## K1 S2 Sc1 [P63/mmc, no. 194]
r2SCAN+rVV10 results
net moment: 0.0 μB per atom